Computed values

Si(111):H with one H on every top-layer Si atom, after uptake of 3.5 HCl per nm², removal of one surface atom as SiCl4(g), surface area of 1.15 nm² per cell by r2SCAN+rVV10 (remark: not checked against measurements; a rebuilt layer, which a real surface needn't reach; an upper bound) => ΔE_removal at the most favorable site found, with any ligands drawn from the surface 4.71 eV
clean p(2×2)-reconstructed Ge(100) surface with asymmetric (buckled) dimers after uptake of 12.5 I atoms/nm², removal of one surface atom as GeI2(g), surface area of 1.28 nm² per cell by r2SCAN+rVV10 (remark: not checked against measurements; a lower structure may exist; a rebuilt layer, which a real surface needn't reach; an upper bound) => ΔE_removal at the most favorable site found, with any ligands drawn from the surface 1.18 eV
initially bare diamond(100), with symmetric dimers (2×1), after adsorbing 7.9 HCl per nm², removal of one surface atom as CCl(g), surface area of 1.01 nm² per cell by HSE06//r2SCAN+rVV10 (remark: not checked against measurements; an upper bound; r2SCAN+rVV10's magnetism here may be an artefact) => ΔE_removal at the most favorable site found, with any ligands drawn from the surface 9.27 eV
pristine 4H-SiC(11-20) slab after HCl adsorption at 11.2 per nm², removal of one surface atom as SiCl3(g), surface area of 1.07 nm² per cell by RPBE//r2SCAN+rVV10 (remark: not checked against measurements; a rebuilt layer, which a real surface needn't reach; an upper bound) => ΔE_removal at the most favorable site found, with any ligands drawn from the surface 2.89 eV
F-modified GaN(0001) surface (3 F per 4 top Ga) after exchanging 3.8 N per nm² for 3 F each, removal of one surface atom as GaF3(g), surface area of 1.05 nm² per cell by RPBE//r2SCAN+rVV10 (remark: not checked against measurements; a rebuilt layer, which a real surface needn't reach; an upper bound; the polar slab has an unscreened field) => ΔE_removal at the most favorable site found, with any ligands drawn from the surface 0.82 eV
Br/W(110) with 3.5 Br atoms nm⁻² adsorbed on the originally clean surface, removal of one surface atom as W(g), surface area of 0.85 nm² per cell by rev-vdW-DF2//r2SCAN+rVV10 (remark: not checked against measurements; an upper bound) => ΔE_removal at the most favorable site found, with any ligands drawn from the surface 9.89 eV